First-principles data

## intermetallic Ti5Ru4Rh in P4/mmm, No. 123, (110) facet, film thickness 6.5 Å
HSE12 results
calculated energy band gap: 0.00 eV

## ordered LaCuGe0.5Sn0.5 in P-6m2, No. 187
r²SCAN results
E_form: -0.69 eV atom⁻¹

## CdSn4Te5 (cadmium tin telluride) in I4/m, No. 87, (100) facet, film thickness 19.7 Å
PET-OMAD-S (machine-learned potential) results
surface formation energy: 0.29 J m⁻²

## ordered Hf0.5Ti0.5VO4 in Cmmm, No. 65
PBEsol+DMFT results
largest lasting magnetic moment of any d shell in the paramagnetic regime: 0.989 μB
maximum short-time (τ = 0) d-shell moment: 1.539 μB

## LaCu2GeSi in I4mm, No. 107, Bi_Si center, 1 of 5 replaced
r²SCAN results
density of states within about 0.4 eV of the Fermi energy: 0.243 states/eV per atom

## KBaSb (potassium barium antimonide) in F-43m, No. 216
HISS results
calculated minimum direct band gap: 2.069 eV

## TaTi2Sn2Se10 in C2/m, sheet, 2 layers
LDA results
remark: doubtful: the cells may differ in a second way, such as a distortion that only some of them made, so their differences needn't come from the stated change
density of states within about 0.2 eV of the Fermi energy: 0.319 states/eV per atom

## ZrFe in Pm-3m, neutral H interstitial, 32-atom cell, Zr-rich
PBEsol results
remark: doubtful: the cells may be in different spin or electronic states, so their differences needn't come from the stated change
energy of formation: -0.35 eV

## Sr2CaAl9 in R-3m, Ba substituting for Sr, 1 in 8
r2SCAN+SOC results
density of states within about 0.4 eV of the Fermi energy: 0.375 states/eV per atom

## MgCd3Te4 in Pmm2, Ga substituting for Cd (site 1 of 2), 1 in 12
r2SCAN+rVV10 results
remark: doubtful: the moment doesn't fit the electron count, so bands are partly filled on this k-mesh
total spin magnetic moment of the cell: 0.750 μB
highest spin magnetic moment among all atomic sites: 0.184 μB

## VTeSe4 in P-1, sheet, 2 layers
LDA results
density of states within about 0.2 eV of the Fermi energy: 0.335 states/eV per atom

## TaMoAs2 in P-3m1, (10-10) surface, 11.5 Å film
r²SCAN results
surface formation energy: 1.40 J m⁻²

## AuBi2As (gold bismuth arsenide) in R3m, No. 160, Sn_Bi center (site 1 of 2), doped with 7.14% tin
PBEsol results
density of states within about 0.4 eV of the Fermi energy: 0.438 states/eV per atom

## Hf4CrN3 (hafnium chromium nitride) in P63/mmc, No. 194
PBEsol results
density of states within about 0.4 eV of the Fermi energy: 0.496 states/eV per atom
spin polarisation near the Fermi level: 5.36 %
highest spin magnetic moment among all atomic sites: 2.386 μB

## MoPd2 in Cmcm, (001) surface, 11.1 Å film
MEAM (force field) results
surface formation energy: 1.75 J m⁻²

## HfTiGe2O8 in Pmmm, S substituting for O (next to 2 Ge and 1 Ti), 1 in 32
HSE06 results
lattice parameter a: 2.996 Å
unit-cell edge length b: 6.411 Å
unit-cell parameter c: 6.629 Å
⟨d⟩ from the doped site to its 3 NNs: 2.285 Å
relative change in volume per atom: 2.033 %

## Hf5Si3 (hafnium silicide) in P63/mcm, No. 193, Ni_Si center, 1 of 12 replaced
MACE-MPA-0 (machine-learned potential) results
ΔE_sub: 1.47 eV

## intermetallic TiMoSn in I4/mmm, No. 139, Mo_Ti (q = 0) center, relative to the pure elements, supercell of 30 atoms
mBEEF results
remark: doubtful: it includes the strain energy of another functional's geometry
energy of formation: 0.85 eV

## intermetallic TiAl2 in I41/amd, No. 141, Hg_Al center (next to 6 Al and 6 Ti), 1 of 16 replaced
mBEEF results
remark: doubtful: it includes the strain energy of another functional's geometry
ΔE_sub: 0.60 eV

## W2N3 (tungsten nitride) in Cm, No. 8, Mn_W center (site 1 of 3), 1 of 12 replaced
HSE06 results
remark: doubtful: it includes the strain energy of another functional's geometry
ΔE_sub: 3.61 eV

## intermetallic SrAu2Cu in R-3m, No. 166, (10-10) facet, film thickness 7.7 Å
r²SCAN results
average nearest-neighbor distance: 2.726 Å
distance between the top and bottom atomic planes of the slab: 6.205 Å
closest atom–atom distance: 2.546 Å

## TiMoSi (titanium molybdenum silicide) in P31m, No. 157, Hf_Ti center, 1 of 9 replaced
LDA results
density of states within about 0.4 eV of the Fermi energy: 0.841 states/eV per atom

## ordered Hg0.8Zn0.2Se0.8Te0.2 in Imm2, No. 44, (010) facet, film thickness 8.7 Å
PBEsol+D3(BJ) results
E_vac − E_CBM: 4.46 eV

## CrAuSe4 in P2/m, Nb substituting for Cr, 1 in 4
r²SCAN results
lattice parameter a: 5.164 Å
unit-cell edge length b: 3.713 Å
unit-cell parameter c: 7.255 Å
⟨d⟩ from the doped site to its 6 NNs: 2.634 Å
relative change in volume per atom: 2.193 %

## Ru3PtNi3Ge4 in P3m1
rev-vdW-DF2 results
density of states within about 0.4 eV of the Fermi energy: 0.734 states/eV per atom

## BaNiO3 (barium nickel oxide) in P63mc, No. 186, Sc_Ba center, 1 of 6 replaced
TASK results
calculated maximum bandgap in the neighbourhood of the Fermi energy: 0.996 eV
calculated occupied-unoccupied gap: 0.000 eV

## Ga4Al2N3P3 in P2, Zn substituting for Al (site 1 of 2), 1 in 8
HSE06 results
calculated occupied-unoccupied gap: 0.000 eV

## MgZn5O6 (magnesium zinc oxide) in C2/m, No. 12
MACE-MPA-0 (machine-learned potential) results
E_form: -1.67 eV atom⁻¹

## InCu3Au4Sn4 in C2/m, (100) surface, 13.2 Å film
r2SCAN+SOC results
density of states within about 0.2 eV of the Fermi energy: 0.340 states/eV per atom

## InGa3Al3Sb7 in Imm2, neutral Al-on-Ga antisite (site 2 of 3), 28-atom cell, from the pure elements
PET-OMAD-S (machine-learned potential) results
energy of formation: 0.02 eV

## Ta4CuTe4Se4 in I-4m2, Nb substituting for Ta, 1 in 8
PBEsol results
lattice parameter a: 7.578 Å
unit-cell parameter c: 10.75 Å
⟨d⟩ from the doped site to its 3 NNs: 2.551 Å
relative change in volume per atom: 0.099 %

## La3NdTe4Cl4 in I4mm, No. 107
PET-OMat-S (machine-learned potential) results
VRH shear modulus G: 25.44 GPa
Young's modulus (Voigt–Reuss–Hill average): 66.10 GPa
frequency of the highest optical mode at Γ in the computed cell: 246.2 cm-1
ΔE_mix vs. P4/nmm NdTeCl and P4/nmm LaTeCl: 1.882 meV atom⁻¹
νH: 0.299
longitudinal sound speed in the polycrystalline material: 3.882 km/s